Mg2Be2Te3Se (space group No. 5); hybrid DFT (HSE06); calculated minimum direct band gap 2.81 eV
Zn2(C2H8N2)(HPO3)2 (space group P21/c); hybrid DFT (HSE06); calculated minimum direct band gap 7.06 eV
YGaF6 (space group R-3); DFT (r2SCAN); formation energy per atom -3.65 eV atom⁻¹
Na4Mg2Sn6B9N9Se16 (space group No. 156); r2SCAN+rVV10; theoretical density 4.41 g cm⁻³; formation energy ΔE_cp relative to the most competing phases 43 meV/atom; cohesive energy per atom 4.74 eV atom⁻¹
Ni2SiO4 (space group No. 62); HSE06 (on a learned potential's structures, which DFT didn't relax again where its forces were small, with any size correction from that potential's own relaxations, and in HSE06's lattice); lowest barrier to long-range interstitial Cu migration with the HSE06 hybrid functional 0.96 eV
Ta8Pt2C7 (space group R-3m); DFT (r2SCAN); mean atomic volume 12.2 Å3/atom
La4Be2Al2O11(20-1) slab (space group No. 5); DFT (r2SCAN); ionization potential (IP) 4.79 eV
Ag3Mg2AsO6 (space group No. 151); DFT (r2SCAN); minimum site-exchange energy of two unlike atoms 2.53 eV
Al7TiTa16O48 (space group No. 42); DFT (r2SCAN); mean atomic volume 10.8 Å3/atom
TiVSb4(110) slab (space group No. 124); DFT (r2SCAN); vacuum work function 4.79 eV
Ra2RuH6(111) slab (space group No. 225); r2SCAN+rVV10; ionization potential (IP) 2.62 eV
Au2SiTe3 (space group No. 36); hybrid DFT (HSE06); calculated minimum direct band gap 2.24 eV; calculated band gap including spin-orbit coupling 1.93 eV; theoretical density 6.16 g cm⁻³; formation energy ΔE_cp relative to the most competing phases 52 meV/atom
Sr5N3 (space group Cmcm); hybrid DFT (HSE06); calculated E_g 0.00 eV
CaMg2As2 (space group No. 164); DFT (r2SCAN); bulk modulus K 55 GPa
Lu2Mn3O7(100) slab (space group No. 58), on: cation; DFT (r2SCAN) (remark: with the H2O split); ΔE_ads(H2O) at a metal/metalloid cation site -1.20 eV; ΔΔE_ads(H2O − NH3) at a metal/metalloid ion site -0.10 eV
Hg3CrO5 (space group No. 143); DFT (r2SCAN); mean atomic volume 17.2 Å3/atom
V4Ni12Cu3Zn (space group P21/m), (001) surface; RPBE (remark: on (001), next to Cu); RPBE energy barrier for dissociative chemisorption of H2(g) 0.54 eV; RPBE transition-state energy for H2 dissociation 0.54 eV; dissociative chemisorption energy of H2 with fragments on neighbouring sites at the RPBE level -0.06 eV
Re3MnIr4 (space group No. 51); DFT (r2SCAN); average formation energy E_f for a vacancy set 2.51 eV
RbLaZn2Sb2O (space group P4/nmm); r2SCAN+rVV10; mean atomic volume 24.4 Å3/atom
CuVO3(110) slab (space group No. 15); r2SCAN+U; ΔE_ads(H2O) at a metal/metalloid cation site -0.49 eV; ΔE_ads(CO) at a metal/metalloid cation site -1.20 eV; ΔΔE_ads(CO − H2O) at a metal/metalloid ion site -0.72 eV
Mg8Hg23RhSe32 (space group No. 111); r2SCAN+rVV10; formation energy per atom -0.50 eV atom⁻¹
Mg3Fe8Ti(SO4)8F8 (space group No. 1); r2SCAN+U; theoretical density 3.37 g cm⁻³; formation energy ΔE_cp relative to the most competing phases 85 meV/atom
SnGeF4 (space group P21); hybrid DFT (HSE06); calculated minimum direct band gap 5.17 eV; calculated band gap including spin-orbit coupling 4.60 eV
CuVMo3S8 (space group No. 160); DFT (r2SCAN); elongation ratio of the Wulff shape 1.01; flatness of the equilibrium crystal shape 1; fractional area of the dominant set of symmetry-equivalent faces on the Wulff polyhedron 97 %; average surface energy γ_avg of the Wulff particle 0.50 J m-2; 5 nm particle formation energy -0.777 eV atom⁻¹; equilibrium crystal shape (ECS) sphericity Ψ 0.81
Ge2MoN4 (space group No. 187), elements: metals; DFT (r2SCAN); minimum site-exchange energy of two unlike atoms 7.01 eV
Sc7Pd39BeAlSn8 (space group Imm2), pair: Be Pd; a learned potential; lowest two-atom swap energy from a machine-learned potential (MLIP-relaxed cells, no DFT relaxation) -0.13 eV; machine-learned potential energy difference, lowest competing ordering minus the given structure, in cells relaxed by that potential and not by DFT (smallest cells, or any size if clearly below that structure) 2 meV/atom
Ba3SnSeS3 (space group R3m), neutral Se vacancy, Se-rich; DFT (r2SCAN); formation energy E_f 5.10 eV
La4NiCd (space group F-43m), (110) surface, no spin; DFT (r2SCAN); surface energy σ 0.88 J m-2
Ag3TaO4 (space group No. 217); DFT (r2SCAN); formation energy per atom -1.37 eV atom⁻¹
K5As4 (space group P1); r2SCAN+rVV10; bulk modulus K 13 GPa
rocksalt CaSe; r2SCAN+rVV10; theoretical density 3.83 g cm⁻³; cohesive energy per atom 4.79 eV atom⁻¹; vs experimental value: density 3.8 g/cm³, cohesive energy 185 kcal/mol (six-coordinate structure)
Rb2WSiN4 (space group No. 216); DFT (r2SCAN); calculated E_g 2.88 eV